DFT results

Calculations on a nanosheet of Hf$_{2}$TiS$_{4}$Se$_{2}$ (space group C2/m, No. 12) (1-layer) with HSE06+D3 yield an ionization potential (IP) of 6.3 eV. Calculations on the (100) surface of CoPSe (space group P21/c) (11.1 Å film) with hybrid DFT (HSE06) yield an ionization potential (IP) of 5.3 eV. Calculations on the (11-20) surface of layered LiRhO2 (space group R-3m) (9.1 Å film) with TASK yield an ionization potential (IP) of 3.8 eV. With DFT (PBEsol), we obtain for LiTlZnSe$_{2}$(010) (space group C2/m, No. 12) (film thickness 8.3 Å) an ionization potential (IP) of 5.0 eV. Calculations on Cd$_{5}$HgTe$_{6}$(100) (space group C2, No. 5) (film thickness 20.7 Å) with hybrid DFT (HSE06) yield an ionization potential (IP) of 5.6 eV. Calculations on a sheet of InSbSSe2 (space group P3m1) (2 layers) with r²SCAN+D3(BJ) (remark: doubtful) yield an ionization potential (IP) of 4.8 eV. Calculations on BeHgZnTe$_{3}$(010) (space group Imm2, No. 44) (film thickness 4.3 Å) with MS1 yield an ionization potential (IP) of 5.0 eV. Calculations on CdGeTeO$_{6}$(11-20) (space group P312, No. 149) (film thickness 10.1 Å) with DFT (PBEsol) yield an ionization potential (IP) of 7.3 eV. Calculations on CdHg$_{2}$S$_{3}$(100) (space group Imm2, No. 44) (film thickness 8.3 Å) with WC yield an ionization potential (IP) of 5.7 eV. With DFT (r2SCAN), we obtain for SrLaAuSTe$_{2}$(010) (space group Cmcm, No. 63) (film thickness 21.6 Å) an ionization potential (IP) of 3.8 eV. With hybrid DFT (HSE06), we obtain for the (10-10) surface of Cd5ZnSe6 (space group P31m) (6.4 Å film) an ionization potential (IP) of 6.3 eV. With HLE16, we obtain for CdZn$_{3}$Te$_{4}$(11-20) (space group R3m, No. 160) (film thickness 10.9 Å) an ionization potential (IP) of 6.7 eV. Calculations on BaAl$_{2}$Te$_{4}$(100) (space group P4/nbm, No. 125) (film thickness 8.4 Å) with r²SCAN+D3(BJ) yield an ionization potential (IP) of 5.8 eV. Calculations on RbNaSe(100) (space group P4/nmm, No. 129) (film thickness 12.0 Å) with PBEsol+D3(BJ) yield an ionization potential (IP) of 3.8 eV. Calculations on a neutral S vacancy in a sheet of Ga2TeS (32-atom cell) with hybrid DFT (HSE06) yield an ionization potential (IP) of 5.7 eV. Calculations on a nanosheet of MoTe$_{2}$ (space group P6$_{3}$mc, No. 186) (3-layer slab) with hybrid DFT (HSE06) yield an ionization potential (IP) of 5.1 eV. In the lab, MoTe2 (P63/mmc) shows an ionisation energy of 4.9 eV ((0001) face, photoemission).